First-principles data

- amorphous Ga-Zn oxide (Ga:Zn = 1:2), O atom (bonded to 1 Ga and 2 Zn; 2.95 Å from the defect) at interstitial H (charge -1; as H on metal; nearest metals Ga at 1.6 Å, Zn at 1.8 Å, Zn at 2.8 Å, Ga at 2.9 Å and Ga at 2.9 Å): HSE06 on r2SCAN geometries (remark: such values missed their lab check; a learned potential made the glass; usually not the lowest form at this charge; the sign means little, as η is near 1) quadrupole coupling C_Q of ¹⁷O 4.42 MHz
- HfO2 (#14), baddeleyite structure, axes a < b < c, β = 100°, in uniaxial strain normal to (100), lateral lattice held: DFT-r2SCAN (remark: past the peak, where the crystal may have given way; past the first instability in r2SCAN) strain energy (at 12.8% tensile strain) 181.3 meV/atom
- gaseous CF2CFO: ωB97M-V//ωB97X-D3(BJ) (remark: not checked against measurements) adiabatic electron affinity 2.03 eV
- gaseous HCOCl, name: formyl chloride: CCSD(T)//ωB97X-D3(BJ) (remark: not checked against measurements) adiabatic electron affinity (the anion is in loosely held pieces) 0.65 eV, anion vertical detachment energy (the anion is in loosely held pieces) 3.36 eV
- β-Si3N4(10-10) terminated with 4.5 NH2 and 4.5 NH groups per nm², reaction NH2* + H2S → SH* + NH3 (surface group's replacement), 1.32 nm² cell: ωB97M-V//r2SCAN+rVV10 (remark: not checked against measurements) activation barrier (from an intermediate) 0.91 eV, transition-state energy (relative to the separated reactants) 0.52 eV, reverse barrier (from the adsorbed products) 0.63 eV, overall barrier (largest rise from any state to a later one, desorption included) 0.91 eV
- CuAu-I ordered InGaAs2 (P-4m2), As on Ga's site, In and Ga in alternate (001) planes (the real alloy is mostly random), charge +2, atom: Ga with 4 As at 2.46 to 2.56 Å, 4.2 Å from the defect: PBEsol ΔSCF on r2SCAN geometries (remark: such values missed their lab check, which had only other elements; one k-point can split like atoms by about 0.3 eV; less sure, as charge may have moved towards the hole) core-level Ga 2p binding-energy shift (relative to the perfect crystal) 0.44 eV
- SiH2 on clean monoclinic ZrO2(-111), coverage 0.75 per nm², intact: ωB97M-V//r2SCAN+rVV10 (remark: not checked against measurements; a bond of the surface opens) adsorption energy (negative if bound) -1.82 eV
- underdense amorphous InGaZnO4 of density 5.24 g/cm³, H atom (neighbours Ga at 1.60 Å (which has 3 O), Zn at 1.93 Å (3 O); nearest O at 2.69 and 2.72 Å) at an O vacancy holding two H (charge +1; as two H on metals; the missing O was bonded to 2 Ga and 2 Zn; nearest metals Ga at 1.8 Å, Zn at 2.1 Å, Ga at 2.7 Å, Zn at 3.0 Å and Zn at 3.6 Å): HSE06 on r2SCAN geometries (remark: a learned potential made the glass; the structure isn't a minimum in HSE06; this form is never the stable one in HSE06) net s spin on the atom (in its PAW sphere) 0.001 electrons
- CF(ads) → C(ads) + F(ads) on Ru(0001): harmonic transition-state theory on r2SCAN+rVV10//rev-vdW-DF2 (remark: the same calculation in rev-vdW-DF2 missed its lab check on barriers) log10 of the forward rate constant in s⁻¹ (200 °C) 3.1, log10 of the forward rate constant in s⁻¹ (300 °C) 4.8, log10 of the forward rate constant in s⁻¹ (400 °C) 6.0, log10 of the backward rate constant in s⁻¹ (300 °C, per site at unit coverages) -0.3
- free-standing 2H-MoSe2 monolayer with Fe at the Mo site: rev-vdW-DF2 (remark: a lower bound, as the guest's own compounds aren't counted; not checked against measurements) formation energy when neutral (Mo-rich, with Fe from bcc Fe) 2.42 eV, formation energy when neutral (Se-rich, with Fe from bcc Fe) 0.57 eV
- gas-phase dissociative electron attachment e⁻ + Ta(NtBu) → Ta⁻ + NtBu: PBE0-D3(BJ)//ωB97X-D3(BJ) (remark: not checked against measurements; an atom's spin-orbit lowering may be too small) thermochemical threshold energy at 0 K 5.54 eV
- a-In2O3, O atom (of a hydroxyl; neighbours In at 2.19 Å (which has 5 O), In at 2.34 Å (6 O), In at 2.37 Å (6 O); H at 0.992 Å; 0.99 Å from the defect) at interstitial H (charge -1; as a hydroxyl; nearest metals In at 2.6 Å, In at 2.7 Å, In at 3.0 Å, In at 3.2 Å and In at 3.2 Å): r2SCAN ΔSCF (remark: a learned potential made the glass; it may ionize in a larger cell; metals trap two of the electrons, and in HSE06 such forms are almost never as stable as charge +1; includes a lasting rearrangement of the glass; without the cell's charged background, about 0.2 eV higher per unit of positive charge) core-level O 1s binding-energy shift (relative to its element's mean in the defect-free film) 1.56 eV
- gaseous ZnF(OH): PBE0-D3(BJ) dipole moment 1.91 D, HOMO energy -8.88 eV, calculated HOMO-LUMO gap 7.34 eV, zero-point energy 38.8 kJ/mol, standard entropy at 298 K 276 J/(mol K), harmonic wavenumber of the strongest infrared band 778 cm-1
- gas-phase dissociative electron attachment e⁻ + Sr(allyl)2 → Sr(allyl)⁻ + allyl: CCSD(T)//ωB97X-D3(BJ) (remark: not checked against measurements) thermochemical threshold energy at 0 K 1.47 eV
- amorphous indium gallium zinc oxide with an atomic ratio of In:Ga:Zn = 4:2:3, O atom (bonded to 2 In and 1 Zn; to 3 In and 1 Zn without the defect; 1.51 Å from the defect) at interstitial H (charge +1; as a hydroxyl; nearest metals Zn at 2.2 Å, Zn at 2.6 Å, In at 2.6 Å, In at 2.7 Å and In at 2.8 Å): LAK on r2SCAN geometries (remark: such values missed their lab check; a learned potential made the glass) quadrupole coupling C_Q of ¹⁷O 3.67 MHz
- the Σ41 (540)[001] symmetric tilt grain boundary in diamond-cubic Si: DFT-PBEsol (remark: from thin grains and few k-points, so it can be tenths of an eV off; may depend on the cell's size) highest occupied level relative to the bulk valence band maximum 0.13 eV, lowest empty level relative to the bulk conduction band minimum 0.00 eV
- θ-Al2Cu, averaged over orientations, single crystal with fully diffuse surfaces: PBEsol + a Boltzmann size-effect model (remark: not checked against measurements; its bulk resistivity comes from a calculation that missed its lab check) thin-film resistivity at 295 K (5 nm thick) 12.1 μΩ cm, thin-film resistivity at 295 K (10 nm thick) 8.72 μΩ cm, thin-film resistivity at 295 K (20 nm thick) 6.87 μΩ cm, thin-film resistivity at 295 K (50 nm thick) 5.71 μΩ cm
- the aqueous equilibrium [Hf(OH)4(H2O)2] + HSO3⁻ + H⁺ ⇌ [Hf(SO3)(OH)2(H2O)3] + H2O, ligand, in any protonation state: sulfite: ωB97M-V/SMD//B3LYP-D4 with 12 explicit outer waters (remark: not checked against measurements, and ωB97M-V/SMD's mean absolute error on binding constants is 1.8 log units) log10 of the equilibrium constant at 25 °C 9.4, standard Gibbs energy of reaction at 25 °C -53.5 kJ/mol
- electron-impact fragmentation of SiHBrI2 gas into the cation SiHBrI⁺ and the atomic anion I⁻: r2SCAN-D4//ωB97X-D3(BJ) (remark: not checked against measurements) thermochemical threshold energy at 0 K 7.50 eV
- 4H-SiC (P63mc), Al on Si's site next to interstitial O, 4H polytype, charge 0, spin 1/2, on the quasi-cubic site of Si, about Cs symmetry, nucleus: C with 3 Si at 1.86 to 1.88 Å and 1 Al at 1.97 Å, 3.07 Å from the atom with the most spin: PBEsol on HSE06 geometries isotropic ¹³C hyperfine coupling a 30.4 MHz, axial ¹³C hyperfine coupling b (A∥ = a + 2b) 6.00 MHz, net spin on the atom (in its Voronoi cell) 0.062 electrons
- O vacancy near the interface between amorphous Al2O3 and bixbyite In2O3(001), Al2O3 on top, 5.2 Å into the amorphous Al2O3 from interface 1, at a site bonded to 3 Al: TASK (remark: one site in one model; the defect moves or rebonds away from this site; a nearby site is lower; a lower state of another sort isn't counted; not converged with the cell's size; a lower structure may be missing; the same calculation in HSE06 missed its lab check) transition level above valence band of bixbyite In2O3 (+2/+1) 1.60 eV
- CH2CH(ads) → CH2C(ads) + H(ads) on tetragonal MoSi2(110) (Mo/Si termination): r2SCAN+rVV10//rev-vdW-DF2 (remark: not checked against measurements) reaction energy (each species adsorbed separately) -0.32 eV
- amorphous Ta2O5 with 4.7 OH per nm², C atom (in C6H18N3Ti; bonded to 3 H and N; one of 6 alike) of the adsorbed product of the step O-H* + Ti(NMe2)4 → O-Ti(NMe2)3* + HNMe2, coverage 0.79 per nm²: PBEsol ΔSCF on r2SCAN+rVV10 geometries (remark: its lab check passed, but had no case like this; one small patch, and a learned potential made the glass; the surface is metastable, as it has a lower form; the product may have lower forms) core-level C 1s binding energy (from the vacuum level of the adsorbate-free surface, calibrated to one measured line) 290.00 eV
- amorphous In-Ga-Zn oxide (In:Ga:Zn = 2:1:2), O atom (bonded to 1 In and 3 Zn; 3.73 Å from the defect) at interstitial H (charge -1; as H on metal; nearest metals In at 1.9 Å, In at 2.0 Å, Zn at 3.1 Å, Zn at 3.2 Å and In at 3.3 Å): HSE06 on r2SCAN geometries (remark: such values missed their lab check; a learned potential made the glass; the structure isn't a minimum in HSE06; usually not the lowest form at this charge) quadrupole coupling C_Q of ¹⁷O -3.28 MHz
- amorphous indium gallium zinc oxide with an atomic ratio of In:Ga:Zn = 3:1:2, In atom (bonded to 6 O at 2.09 to 2.35 Å), defect-free, quenched sample 7: DFT-r2SCAN (remark: such values missed their lab check, which had only other elements; a learned potential made the glass) quadrupole coupling C_Q of ¹¹⁵In -282 MHz, field-gradient asymmetry η 0.29
- organosilicate glass (SiCOH) with CH2 as a quarter of its bridges (modelled as Si32C16O48H32), one Xe atom, at one cell's lowest site, centred 2.97 Å from the nearest atom of the undisturbed glass, closest contact Xe to H 3.07 Å: r2SCAN+rVV10 (remark: not checked against measurements; the glass is a bond-switching model) solution energy (from the free gas, negative if bound) -0.33 eV, zero-point correction to the solution energy 0.01 eV
- amorphous organosilicate dielectric (SiCOH) averaging 0.67 methyl groups per silicon atom (simulated as Si27C18O45H54), reaction Si-O + H2 → Si-H + H-O of one molecule with one Si-O bond, at one 1.63 Å bond picked for a low transition state, with the attacked Si bonded to 3 O and 1 C, and the leaving O to 2 Si at an angle of 134° to the bond: PBE0-D3(BJ) on r2SCAN+rVV10 geometries (remark: not checked against measurements; the glass is a bond-switching model) energy of the molecule beside the bond before it reacts (relative to the free gas and the empty glass) 0.03 eV
- single Mg atom on suspended single-layer 1H-MoSe2 with one V_Se in the top face: HSE06+rVV10 on r2SCAN+rVV10 geometries (remark: the same calculation in r2SCAN+rVV10 missed its lab check) binding energy (at its deepest site, against the free atom, positive if bound) 2.30 eV, energy relative to the free atom (at the transition state for passing through) 1.95 eV, energy relative to an adatom on the pristine sheet (at its deepest site) -1.91 eV, energy relative to an adatom on the pristine sheet (at the transition state for passing through) 2.34 eV
- α-cristobalite SiO2(101) with 4.9 single silanols per nm², reaction O-H* + Ni(acac)2 → O-Ni(acac)* + Hacac (first ligand exchange), 1.63 nm² cell: rev-vdW-DF2//r2SCAN+rVV10 (remark: not checked against measurements) adsorption energy before reaction (negative if bound) -1.24 eV, reaction energy (from the separated reactants to the separated products) 0.80 eV, reaction energy (from the separated reactants to the adsorbed products, before desorption) -0.47 eV, desorption energy of the gaseous product 1.27 eV
- interstitial O in amorphous In-Ga-O with an In/Ga atomic ratio of 1/2, at a site where it rests at charge 0 as a peroxide ion, with O bonded to Ga at 1.95 Å, In at 2.31 Å, In at 2.54 Å, and O bonded to In at 2.19 Å, In at 2.22 Å, In at 2.49 Å: HSE06 (relaxed in HSE06) (remark: a learned potential made the glass; not checked against measurements, and a related check on crystals missed; one site in one model) effective correlation energy U 0.12 eV
- glassy phosphosilicate network of composition Si32P4O74 with 0.125 P atoms per Si, one Xe atom, at one cell's bottleneck, centred 2.83 Å from the nearest atom of the undisturbed glass, closest contact Xe to O 3.06 Å: rev-vdW-DF2 on r2SCAN+rVV10 geometries (remark: not checked against measurements; the glass is a bond-switching model; bonds of the glass change; the gas only turns or shifts at the saddle; counted from a lower form of the glass) barrier to permeation (highest point of the easiest path through the glass, relative to the free gas) 1.88 eV, barrier to diffusion (highest point of the easiest path through the glass, relative to the lowest site) 1.90 eV
- bare W(110), reaction [C2H5O]* + Mo(CO)6 → [C2H5O]Mo(CO)5* + CO at a full inhibitor layer of ethanol (bound by EtOH → C2H5O* + ½ H2; 6.7 per nm²), less one molecule per cell,, 1.48 nm² cell, gas at 10 Pa: transition-state theory on r2SCAN+rVV10 (remark: not checked against measurements; from a constrained structure, not a true saddle; the final products' energy is unknown; the reference layer relaxed to a lower form; with estimated vibrations) log10 of the net rate per site in s⁻¹, ignoring competing reactions (150 °C) -41.8, log10 of the net rate per site in s⁻¹, ignoring competing reactions (250 °C) -34.3, log10 of the net rate per site in s⁻¹, ignoring competing reactions (350 °C) -29.2